First-principles data

| crystal | symmetry | case | method | remark | result |
|---|---|---|---|---|---|
| beta-trisilicon tetranitride | - | N_i, net spin 1 μB at charge 0 and 0 μB at charge -1, in a metastable form at charge 0 | hybrid DFT (HSE06) | such values missed their lab check | energy released on relaxing charge state 0 from the equilibrium geometry of charge state -1 to its own 1.49 eV; S_HR in charge state 0, from the geometry of charge state -1 31; effective phonon frequency ħΩ for charge state 0 in the 0/-1 configuration coordinate diagram 44 meV; energy released on relaxing charge state -1 from the equilibrium geometry of charge state 0 to its own 1.66 eV; S_HR in charge state -1, from the geometry of charge state 0 31; effective phonon frequency ħΩ for charge state -1 in the 0/-1 configuration coordinate diagram 50 meV |
| alpha-quartz silicon dioxide | P3221 | H_i-As_Si associate, net spin 0 μB at charge 0 and 1 μB at charge -1 | hybrid DFT (HSE06) | it has rearranged away from the named sites; one charge is never the lowest (negative U); such values missed their lab check | energy released on relaxing charge state 0 from the equilibrium geometry of charge state -1 to its own 2.79 eV |
| gallium(III) arsenide | - | V_Ga, net spin 2 μB at charge -1 and 1 μB at charge -2 | DFT (r2SCAN) | such values missed their lab check | energy released on relaxing charge state -1 from the equilibrium geometry of charge state -2 to its own 0.08 eV; S_HR in charge state -1, from the geometry of charge state -2 6.6; effective phonon frequency ħΩ for charge state -1 in the -1/-2 configuration coordinate diagram 11 meV; energy released on relaxing charge state -2 from the equilibrium geometry of charge state -1 to its own 0.10 eV; S_HR in charge state -2, from the geometry of charge state -1 7.1; effective phonon frequency ħΩ for charge state -2 in the -1/-2 configuration coordinate diagram 13 meV |
| germanium | - | H_i, net spin 0 μB at charge +1 and 1 μB at charge 0 | DD-r²SCAN | one charge is never the lowest (negative U); depends on the cell's size; such values missed their lab check | energy released on relaxing charge state +1 from the equilibrium geometry of charge state 0 to its own 0.02 eV; S_HR in charge state +1, from the geometry of charge state 0 1.1; effective phonon frequency ħΩ for charge state +1 in the +1/0 configuration coordinate diagram 17 meV; energy released on relaxing charge state 0 from the equilibrium geometry of charge state +1 to its own 0.01 eV; S_HR in charge state 0, from the geometry of charge state +1 0.87; effective phonon frequency ħΩ for charge state 0 in the +1/0 configuration coordinate diagram 13 meV |
| indium gallium zinc oxide | P2/m | V_O-Al_Zn associate, with its cations ordered, on the O site with 3 In + 1 Zn neighbours at a mean 2.12 Å, net spin 0 μB at charge +3 and 1 μB at charge +2 | DD-r²SCAN | one charge is never the lowest (negative U); the pair isn't bound at some charges; from an extrapolated curve; such values missed their lab check | energy released on relaxing charge state +2 from the equilibrium geometry of charge state +3 to its own 0.83 eV; S_HR in charge state +2, from the geometry of charge state +3 30 |
| elemental silicon | - | H_i, net spin 0 μB at charge +1 and 1 μB at charge 0 | hybrid DFT (HSE06) | one charge is never the lowest (negative U); such values missed their lab check | energy released on relaxing charge state +1 from the equilibrium geometry of charge state 0 to its own 0.04 eV; S_HR in charge state +1, from the geometry of charge state 0 1.3; effective phonon frequency ħΩ for charge state +1 in the +1/0 configuration coordinate diagram 36 meV; energy released on relaxing charge state 0 from the equilibrium geometry of charge state +1 to its own 0.04 eV; S_HR in charge state 0, from the geometry of charge state +1 1.2; effective phonon frequency ħΩ for charge state 0 in the +1/0 configuration coordinate diagram 34 meV |
| aluminium nitride | - | C_i, net spin 1 μB at charge -1 and 0 μB at charge -2, in a metastable form at charge -1 | HISS | such values missed their lab check | energy released on relaxing charge state -1 from the equilibrium geometry of charge state -2 to its own 1.03 eV; S_HR in charge state -1, from the geometry of charge state -2 14; effective phonon frequency ħΩ for charge state -1 in the -1/-2 configuration coordinate diagram 66 meV; energy released on relaxing charge state -2 from the equilibrium geometry of charge state -1 to its own 1.04 eV; S_HR in charge state -2, from the geometry of charge state -1 15; effective phonon frequency ħΩ for charge state -2 in the -1/-2 configuration coordinate diagram 66 meV |
| 4H-carborundum | P63mc | V_C-V_C associate, on the quasi-cubic site of C and the quasi-cubic site of C, net spin 1 μB at charge +1 and 0 μB at charge 0 | HISS | such values missed their lab check | energy released on relaxing charge state +1 from the equilibrium geometry of charge state 0 to its own 0.55 eV; S_HR in charge state +1, from the geometry of charge state 0 11; effective phonon frequency ħΩ for charge state +1 in the +1/0 configuration coordinate diagram 46 meV; energy released on relaxing charge state 0 from the equilibrium geometry of charge state +1 to its own 0.59 eV; S_HR in charge state 0, from the geometry of charge state +1 10; effective phonon frequency ħΩ for charge state 0 in the +1/0 configuration coordinate diagram 51 meV |
| gallium(III) nitride | - | O_i, net spin 1 μB at charge +1 and 0 μB at charge 0 | DFT (r2SCAN) | the same atoms are lower as another defect; from an extrapolated curve; such values missed their lab check | energy released on relaxing charge state +1 from the equilibrium geometry of charge state 0 to its own 1.08 eV; S_HR in charge state +1, from the geometry of charge state 0 35 |
| C | Fd-3m | Fe on C's site, net spin 1 μB at charge +1 and 0 μB at charge 0 | DFT (r2SCAN) | one charge would lose its carrier to a band; such values missed their lab check | energy released on relaxing charge state +1 from the equilibrium geometry of charge state 0 to its own 0.06 eV; S_HR in charge state +1, from the geometry of charge state 0 0.56; effective phonon frequency ħΩ for charge state +1 in the +1/0 configuration coordinate diagram 115 meV; energy released on relaxing charge state 0 from the equilibrium geometry of charge state +1 to its own 0.07 eV; S_HR in charge state 0, from the geometry of charge state +1 0.56; effective phonon frequency ħΩ for charge state 0 in the +1/0 configuration coordinate diagram 119 meV |
| baddeleyite-type hafnium dioxide | - | O_i, net spin 0 μB at charge +2 and 1 μB at charge +1 | DD-r²SCAN | a lower electronic state was found; such values missed their lab check | energy released on relaxing charge state +2 from the equilibrium geometry of charge state +1 to its own 1.74 eV; S_HR in charge state +2, from the geometry of charge state +1 32; effective phonon frequency ħΩ for charge state +2 in the +2/+1 configuration coordinate diagram 51 meV; energy released on relaxing charge state +1 from the equilibrium geometry of charge state +2 to its own 4.11 eV; S_HR in charge state +1, from the geometry of charge state +2 140; effective phonon frequency ħΩ for charge state +1 in the +2/+1 configuration coordinate diagram 27 meV |
| ordered Ge0.25Si0.75 | P-4m2 | Er_Si, an ordered alloy, on the 2g site with 2 Si + 2 Ge neighbours at a mean 2.38 Å | hybrid DFT (HSE06) | a charge may not be stable; unreliable, as a larger cell changes the relaxation energy greatly; this method missed its lab check on levels | Franck–Condon relaxation energy on electron trapping by the 0 charge state 0.64 eV; mean phonon energy of the q → q − 1 electron-capture transition with q = 0 13 meV |
| monoclinic zirconium oxide | P21/c | V_O, on the O site with 3 Zr neighbours at a mean 2.09 Å, net spin 1 μB at charge +1 and 0 μB at charge 0, in a metastable form at charge 0 | DFT (r2SCAN) | such values missed their lab check | energy released on relaxing charge state +1 from the equilibrium geometry of charge state 0 to its own 0.85 eV; S_HR in charge state +1, from the geometry of charge state 0 21; effective phonon frequency ħΩ for charge state +1 in the +1/0 configuration coordinate diagram 32 meV; energy released on relaxing charge state 0 from the equilibrium geometry of charge state +1 to its own 0.76 eV; S_HR in charge state 0, from the geometry of charge state +1 19; effective phonon frequency ħΩ for charge state 0 in the +1/0 configuration coordinate diagram 30 meV |
| sapphire (aluminium oxide) | - | Ga_Al, net spin 0 μB at charge 0 and 1 μB at charge -1 | DFT (r2SCAN) | one charge is never the lowest (negative U); such values missed their lab check | energy released on relaxing charge state 0 from the equilibrium geometry of charge state -1 to its own 1.96 eV; S_HR in charge state 0, from the geometry of charge state -1 34; effective phonon frequency ħΩ for charge state 0 in the 0/-1 configuration coordinate diagram 52 meV; effective phonon frequency ħΩ for charge state -1 in the 0/-1 configuration coordinate diagram 44 meV; emission linewidth at 0 K for hole capture by the -1 charge state 0.80 eV |
| ordered Hf0.5Zr0.5O2 | Pc | Ga_Hf, net spin 2 μB at charge +1 and 1 μB at charge 0, in a metastable form at charge +1 | DD-r²SCAN | the same atoms are lower as another defect; from an extrapolated curve; such values missed their lab check | energy released on relaxing charge state +1 from the equilibrium geometry of charge state 0 to its own 1.12 eV; S_HR in charge state +1, from the geometry of charge state 0 35 |
| zinc-blende Si0.5Ge0.5 | - | V_Ge-Sb_Si associate, an ordered alloy, net spin 1 μB at charge 0 and 0 μB at charge -1 | HISS | the same atoms are lower as another defect; may be a broken-symmetry spin state; it has rearranged away from the named sites; a lower electronic state was found; such values missed their lab check | energy released on relaxing charge state 0 from the equilibrium geometry of charge state -1 to its own 0.66 eV; energy released on relaxing charge state -1 from the equilibrium geometry of charge state 0 to its own 0.19 eV |
| monoclinic gallia | - | Li_Ga, on the Ga site with 4 O neighbours at a mean 1.84 Å, net spin 1 μB at charge -1 and 0 μB at charge -2, in a metastable form at charge -2 | hybrid DFT (HSE06) | such values missed their lab check | energy released on relaxing charge state -1 from the equilibrium geometry of charge state -2 to its own 1.04 eV; S_HR in charge state -1, from the geometry of charge state -2 24; effective phonon frequency ħΩ for charge state -1 in the -1/-2 configuration coordinate diagram 37 meV; energy released on relaxing charge state -2 from the equilibrium geometry of charge state -1 to its own 1.38 eV; S_HR in charge state -2, from the geometry of charge state -1 30; effective phonon frequency ħΩ for charge state -2 in the -1/-2 configuration coordinate diagram 42 meV |